TiIr2 in Cmmm was studied in DFT (r2SCAN), where its cell volume per atom equals 15 Å³ per atom.